DFT results

formula, symmetry, functional, volume [Å³ per atom]
tetragonal AuFe₄Ti₅, P4/mmm, r2SCAN+rVV10, 13